Simulation summary

crystal, symmetry, system, functional, remark, result
excess Si atom in non-crystalline Ta40W35Si25, -, "relaxed from the largest voids, site-averaged", r2SCAN, not checked against measurements; a learned potential made the glass; the glass settled further at some sites, dissolution energy relative to bulk Si 0.07 eV
"dimerized Si(100) slab (2×1 reconstruction, one terminal H per dimer atom)", -, "band of the C-C stretch of CH2 bonded to C and Si (mixed with the rock of CH3 bonded to C; wag of CH2 bonded to C and Si; the higher in wavenumber of 2 such; one mode per cell) at the reacting site after the step Si-H* + Si(nPr)Cl3 → Si-Si(nPr)Cl2* + HCl, 1.2 nm² supercell", r²SCAN+rVV10, not checked against measurements; the product may have lower forms, "infrared intensity I⊥ (per cell, field perpendicular to the surface plane) 0.0 km/mol"
P at the coincidence interface of Ru(0001) with two sheets of graphene, -, "substituting for Ru 1.2 Å from the interface plane, one solute atom per 0.82 nm², matched at 13:16 surface cells, rotated by 13.9°, graphene strained by -1% and -1%", r²SCAN+rVV10, "not checked against measurements; an idealized interface, with no sites tried inside the graphene", segregation energy from substitutional solution in bulk ruthenium (negative when the solute is bound) -1.76 eV
cubic Mo, "Im-3m, no. 229", "pair of Ru atoms, each substituting for Mo,, 108-site cell, d_pair = 2.95 Å, site-to-site distance 3.15 Å, 4 host neighbors in common", RPBE on rescaled r²SCAN geometries, the same calculation in r2SCAN missed its lab check on indium's pairs in Cu and Ag, binding energy Eb (positive values indicate an attractive interaction) 0.073 eV
TaN, P-6m2, Fe on N's site, RPBE on r²SCAN geometries, not checked against measurements; may not be converged with the cell's size, "Fe impurity formation energy, referenced to bulk Fe and N2 8.25 eV"
amorphous Ga-Zn mixed oxide with a molar Ga-to-Zn ratio of 2:1, -, "Ga atom (neighbours O at 1.91, 1.92, 2.11 and 2.17 Å; H at 1.54 Å; nearest metal Ga at 2.83 Å; 1.54 Å from the defect) at an O vacancy with one H 2.6 Å away (charge -1; as H on metal; the missing O was bonded to 3 Ga; the metals nearest to the vacant site are Ga at 1.4 Å, Ga at 1.6 Å, Ga at 2.2 Å, Ga at 3.4 Å and Zn at 3.4 Å)", r²SCAN ΔSCF, "not checked against measurements; a learned potential made the glass; metals trap two of the electrons; without the cell's charged background, about 0.2 eV higher per unit of positive charge", "EB(Ga 2p) − ⟨EB(Ga 2p, defect-free film)⟩ 0.01 eV"
corundum (Al2O3), -, "Cu_i-Ca_Al pair, charge -1, spin 1/2, about C3 symmetry, nucleus: Cu with 6 O at 2.10 to 2.24 Å and 1 Al at 2.14 Å, part of the defect, 2.14 Å from the atom with the most spin", r²SCAN on HSE06 geometries, "transition-metal guests' couplings missed their lab check; this charge is never the stable one; much of the isotropic part may be the PAW potential's error; the orbital term is left out, and may be large", Fermi contact contribution to the ⁶³Cu hyperfine coupling 2094 MHz
amorphous Ga2O3, -, "O atom (bonded to 3 Ga; 3.31 Å from the defect) at interstitial H (charge -1; as a hydroxyl; nearest metals Ga at 2.3 Å, Ga at 2.3 Å, Ga at 2.4 Å, Ga at 2.5 Å and Ga at 2.9 Å)", r2SCAN, "not checked against measurements; a learned potential made the glass; metals trap two of the electrons; includes a lasting rearrangement of the glass; without the cell's charged background, about 0.2 eV higher per unit of positive charge; with the core hole its sign may differ", "initial-state ΔBE(O 1s) vs. the O mean in the defect-free film -0.02 eV; O 1s BE shift (initial state only, same atom, defective minus pristine) 0.12 eV"